{"compound": "VAu2", "space_group": "I4/mmm, No. 139", "method": "PET-OMat-S (machine-learned potential)", "remark": "not the ground state", "lowest q = 0 optical phonon frequency ν_opt (minus sign if imaginary) [cm^-1]": 114.6}
{"compound": "InGeSb", "space_group": "P2_13, No. 198", "method": "PBEsol", "lowest q = 0 optical phonon frequency ν_opt (minus sign if imaginary) [cm^-1]": -30.46}
{"compound": "KAuC2", "space_group": "P4_2/mmc, No. 131", "system": "biaxial ε∥ = -1.2%, (001) plane", "method": "r2SCAN", "lowest q = 0 optical phonon frequency ν_opt (minus sign if imaginary) [cm^-1]": 25.34, "mean electronic dielectric constant ε∞": 4.088, "orientationally averaged refractive index in the long-wavelength limit": 2.022, "refractive index difference ne − no": -0.416}
{"compound": "ordered Na0.8Li0.2I", "space_group": "R-3m, No. 166", "method": "MACE-MPA-0 (machine-learned potential)", "lowest q = 0 optical phonon frequency ν_opt (minus sign if imaginary) [cm^-1]": 25.22}
{"compound": "NbRuIrCu", "space_group": "Pmmm, No. 47", "method": "HSE06", "lowest q = 0 optical phonon frequency ν_opt (minus sign if imaginary) [cm^-1]": 119.7}
{"compound": "NbIrCo2", "space_group": "P4/mmm", "system": "+1.6% biaxial strain in the (110) plane, other dimensions held", "method": "HSE06", "lowest q = 0 optical phonon frequency ν_opt (minus sign if imaginary) [cm^-1]": 145.5}
{"compound": "LaNiO3", "space_group": "Imma, No. 74", "method": "PBEsol", "lowest q = 0 optical phonon frequency ν_opt (minus sign if imaginary) [cm^-1]": 81.25}
{"compound": "ordered PbS0.8Se0.2", "space_group": "R-3m, No. 166", "method": "LDA", "lowest q = 0 optical phonon frequency ν_opt (minus sign if imaginary) [cm^-1]": 34.59}